DFT results

Within r2SCAN meta-GGA, matlockite-type bismuth(III) oxyiodide is found to have a ρ_calc of 7.58 g/cm3, an energy above the convex hull of competing phases of -26 meV atom⁻¹ and a cohesive energy per atom of 3.17 eV/atom. As measured, it has a density of 7.922 g/cm³.
Within r2SCAN meta-GGA, Mg2LaLi in P42/mmc is found to have an average volume per atom of 26 Å^3/atom.
The (110) surface of Li3Hg in Pm-3m was studied in r2SCAN meta-GGA, where its surface energy per unit area equals 0.5 J/m².
Within r2SCAN meta-GGA, Bi4Ra3O12 in Im-3m is found to have a net magnetization of 0.0 Bohr magnetons per atom.
Hf2Zr2CuHg in P4/mmm (spin-orbit: if heavy) was studied in Eliashberg theory (on r2SCAN's linear response, with PBEsol's spin-orbit correction), where its isotropic Eliashberg T_c (r2SCAN, SOC-corrected where applicable) equals 0.5 K, its anisotropic Eliashberg Tc with the r2SCAN functional (incl. SOC correction, if any) equals 0.8 K, its λ_ep (r2SCAN, with any SOC correction) equals 0.46, its r2SCAN logarithmically averaged phonon energy ħω_log, with the spin-orbit coupling correction if any equals 10.5 meV, its Sommerfeld coefficient γ (r2SCAN, SOC-corrected where applicable) equals 12.64 mJ/(mol K²) and its defect-free London length λ_L calculated with r2SCAN, including the spin-orbit correction if any equals 83 nm.
HfI2 in P63/mmc (carriers: holes) was studied in a model fitted to full electron-phonon transport (PBEsol, on bands fitted to HSE06's, with spin-orbit coupling), where its p-type PF_max (averaged over directions, model fitted to full electron-phonon matrix elements) equals 160 μW/(cm K²).
Within r2SCANh, TcCuO4 in P3121 is found to have an average volume per atom of 17 Å^3/atom.
Within DFT (PBEsol), Ag2Pd2Li in P63/mmc is found to have an E_f of -0.2 eV/atom.
a (10-12)-oriented 4H-barium ruthenium trioxide surface in P63/mmc was studied in r2SCAN meta-GGA, where its surface energy per unit area equals 1.1 J/m².
Within r2SCAN+rVV10, Ca2HfSnN4 in R-3m is found to have a calculated E_g of 1.6 eV.
Within strained cells' levels (r2SCAN, without spin-orbit coupling), AlBa3N3 in P21/c (temperature: 900, bands: hse06, carriers: electrons, doping: 19) is found to have an electron deformation potential of 2.8 eV.
Cu2SO4 in Fddd was studied in r2SCAN+U, where its E_f equals -1.1 eV/atom. Experimentally, it has a formation enthalpy of -179.6 kcal/mol, or -1.113 eV/atom (298 K).
Within r2SCAN meta-GGA, silicon monophosphide (SiP) in P42/m is found to have a ρ_calc of 2.01 g/cm3, an energy above the convex hull of competing phases of 26 meV atom⁻¹ and a cohesive energy per atom of 4.19 eV/atom. As measured, SiP (Cmc21) has a density of 2.4 g/cm³ (powder).
a (10-11)-oriented Bi3Pb4 surface in R-3 was studied in r2SCAN+rVV10, where its surface energy per unit area equals 0.5 J/m².
Within r2SCAN meta-GGA, In3AlO6 in R-3 is found to have a net magnetization of 0.0 Bohr magnetons per atom.
MgMnB4 in Pbam (no spin) was studied in HSE06 hybrid DFT, where its calculated E_g equals 0.0 eV.